Computed values

Task: estimate the r2SCAN + SOC result for Ta2O5 (space group #12).
Answer: spin splitting ΔE_VB 0.00 meV, spin-splitting parameter α of the valence band 0.00 eV Å, spin-splitting energy ΔE (CB) 0.00 meV and CB spin-splitting coefficient α 0.00 eV Å